DFT results

At the r2SCAN+rVV10 level, initially bare ZrN(100), after replacing 1.2 N per nm² by 3 Cl each (0.84 nm² cell) (remark: from a provisional projection) shows a mean Cl-Zr ICOHP (added Cl bonded to 1 Zr) of -4.78 eV and a mean Cl-Zr bond order ICOBI (added Cl bonded to 1 Zr) of 0.80.